At the r2SCAN+D4 level, silicon(IV) sulfide (SiS2) in I4/mcm shows a median optical transition energy of 7.704 eV.

According to vdW-DF-cx, Co3Pt4Cu in P4/mmm (remark: doubtful: it includes the strain energy of another functional's geometry) has a formation energy from the elements of -0.1 eV per atom.

At the DFT (PBEsol) level, Ag3ZrSe4 in Fmm2 shows a unit cell dimension a of 8.340 Å, a unit cell dimension b of 8.376 Å, a unit cell dimension c of 12.05 Å, a mass density of 5.766 g cm⁻³ and an average nearest-neighbor distance of 2.555 Å.

According to hybrid DFT (HSE06), MnMg4Se4Te in I-4 has a compression modulus of 47 GPa.

At the rev-vdW-DF2 level, tetrafluorogermane (GeF4) in I-43m (at 2 gigapascals) shows a median optical transition energy of 12.70 eV.

At the hybrid DFT (HSE06) level, SnAu6Sr2 in C2/m shows a cell volume per atom of 23 Å³ per atom.

According to PET-MAD-S 1.6 (machine-learned potential), Y4BSeS2 in Imma (Imma order with 62% unlike pairs) has a shear modulus (VRH average) of 48.98 GPa, a VRH-averaged elastic modulus E of 123.2 GPa, a maximum phonon frequency at Γ (simulation cell) of 324.4 cm⁻¹, a ΔE vs. Cmmm order of 124.8 meV atom⁻¹, a ν (Hill average) of 0.258 and an aggregate compressional wave velocity VP of 5.546 km/s.

At the RPA@r2SCAN level, PtSnS3Te in P3m1 shows a formation energy from the elements of -0.3 eV per atom.

At the DFT (PBEsol) level, AgCoFeV in Pmmm (remark: doubtful) shows a compression modulus of 181 GPa.

According to r2SCAN+D3(BJ), C8H18N2Te4 in C2/m (-1.5% (100) biaxial strain) has a cell volume per atom of 14 Å³ per atom.

According to DFT (PBEsol), Pt2Rh3Co3 in Pmm2 has a D(E) averaged from about 0.2 eV below to about 0.2 eV above EF of 1.186 states/eV per atom, a spin polarisation in the vicinity of the Fermi level of -17.02 % and a largest atomic spin magnetic moment of 1.947 μB.

At the DFT (r2SCAN) level, Mg2ScWO6 in R3 shows a D(E) averaged from about 0.2 eV below to about 0.2 eV above EF of 0.683 states/eV per atom.

At the MACE-MPA-0 (machine-learned potential) level, ordered Ge0.5Sn0.5S0.5Te0.5 in P4/mmm (at 4 gigapascals) shows a cell volume per atom of 25 Å³ per atom.

At the hybrid DFT (HSE06) level, Zn2PdCa2 in Immm shows a calculated energy gap of 0.0 eV.

According to HSE06+D3, C14H12N2Se4 in P-1 (at 2 gigapascals) has a calculated energy gap of 1.1 eV.

At the hybrid DFT (HSE06) level, cubic sodium metatantalate in Pm-3m shows a calculated energy gap of 3.7 eV. In the lab, NaTaO3 (perovskite) shows a band gap of 4.0 eV (undoped photocatalyst).

At the AM05 level, W2Ir3Co3 in Pm (remark: doubtful: it includes the strain energy of another functional's geometry) shows a formation energy from the elements of -0.2 eV per atom.

At the r2SCAN+D3(BJ) level, SnVW2S8 in Imm2 (-1.5% (010) biaxial strain) shows a magnetic moment per atom of 0.1 μB/atom.

At the GFN1-xTB (tight binding) level, hexagonal diamond elemental silicon shows a compression modulus of 83 GPa. When Si (Fd-3m) is measured, the bulk modulus is 99 GPa (experimental reference value).

At the GFN1-xTB (tight binding) level, B6P5As in Cm (shear strain of +2.25% between the [001] and [010] directions) shows a hole effective mass mh* harmonically averaged over directions of 0.241 m_e, a strain energy Es of 2.693 meV atom⁻¹ and a shearing stress (τ) of 3.158 GPa.

According to DFT (PBEsol), Ag2CuSn2 in I4/mmm (remark: without LO-TO splitting) has a highest Γ-point phonon frequency of 174 cm⁻¹.

At the DFT (PBEsol) level, AlFeGe in P42/mmc shows a D(E) averaged from about 0.2 eV below to about 0.2 eV above EF of 0.628 states/eV per atom, a shear modulus (VRH average) of 85.95 GPa, a VRH-averaged elastic modulus E of 216.0 GPa, a total energy with respect to the P4/nmm structure of 79.20 meV atom⁻¹, a ν (Hill average) of 0.257 and an aggregate compressional wave velocity VP of 6.616 km/s.

According to hybrid DFT (HSE06), rock-salt CdTe in Fm-3m has a D(E) averaged from about 0.2 eV below to about 0.2 eV above EF of 0.323 states/eV per atom and an average Fermi velocity of 5.199 10⁵ m/s.

According to vdW-DF3-opt2, CTe2 in Pbcn has a calculated energy gap of 1.1 eV.